Calculated properties

## the reaction Ir(CH2CHCHCH2)(Cp)* + O* → Ir(CH2CHCHCH)(Cp)* + OH* on Ir(100)
r²SCAN+rVV10//rev-vdW-DF2 results
remark: the same calculation in rev-vdW-DF2 missed its lab check; the path may rise further; a lower path, on which other bonds change too, may exist; only an estimate, as no saddle converged
Ea relative to separately adsorbed reactants: 0.67 eV

## reaction iPr-dad* + O* → CH3CH(CH3)NCHCHNC(CH3)CH3* + OH* on Ni(111), iPr-dad: 1,4-diisopropyl-1,4-diazabutadiene
r²SCAN+rVV10//rev-vdW-DF2 results
remark: the same calculation in rev-vdW-DF2 missed its lab check
Ea relative to separately adsorbed reactants: 1.01 eV

## Rh(CH2CHCH2)* + O* -> Rh* + CH2CH(CH2)O* on rhodium(100)
rev-vdW-DF2 results
remark: this method missed its lab check; the saddle is only one stage's, and another may be higher; DFT didn't follow the whole path
Ea relative to separately adsorbed reactants: 1.59 eV

## reaction Al(CH3)3* + ZrBr4* → Al(CH3)3Br* + ZrBr3* on Al-terminated D023-ZrAl3(110)
rev-vdW-DF2 results
remark: this method missed its lab check; close to its periodic image, so may depend on the cell's size
Ea relative to separately adsorbed reactants: 1.60 eV

## reaction of adsorbed Ta(CH3O)4N with adsorbed H to form adsorbed Ta(CH3O)3N and CH3OH on the N-terminated (10-11) surface of ε-TaN
RPBE//rev-vdW-DF2 results
remark: the saddle is only one stage's, and another may be higher; a lower path, on which other bonds change too, may exist; a much lower path may exist; DFT didn't follow the whole path
Ea relative to separately adsorbed reactants: 1.90 eV

## reaction Ru(PhEt)* + O* → Ru* + cyclo[C(CH2CH3)CH(O)CHCHCHCH]* on Ru(10-11), PhEt: ethylbenzene
RPBE//rev-vdW-DF2 results
remark: the saddle is only one stage's, and another may be higher; DFT didn't follow the whole path
Ea relative to separately adsorbed reactants: 2.90 eV

## the reaction MoI2* + H* → MoI* + HI* on Mo/Si-terminated tetragonal MoSi2(110)
optB88-vdW//rev-vdW-DF2 results
remark: the same calculation in rev-vdW-DF2 missed its lab check; a lower path, on which other bonds change too, may exist
Ea relative to separately adsorbed reactants: 2.02 eV

## elementary step HCl* + O* → OH* + Cl* on Ti5Si3(0001) with mixed Si/Ti termination
RPBE//rev-vdW-DF2 results
remark: the program warned about an electronic state; an adsorbed atom has sunk below the surface
Ea relative to separately adsorbed reactants: 0.03 eV